First-principles data

dehydrated amorphous SiO2 with strained, exposed Si sites and 1.4 free OH/nm², surface O atom (bonded to 2 Si, and to Hf of the adsorbate; 0.5 Å below the adsorbate-free surface's top heavy atom) beside intact adsorbed Hf(NEtMe)4, θ = 0.69 nm⁻²
functional: PBEsol ΔSCF on r2SCAN+rVV10 geometries
remark: its lab check passed, but had no case like this; one small patch, and a learned potential made the glass; the surface is metastable, as it has a lower form; at best metastable, as a reacted form is lower
O 1s XPS binding energy referred to the vacuum level of the surface before adsorption and calibrated to a single measured peak: 537.35 eV
O 1s BE shift from the substrate signal: -0.82 eV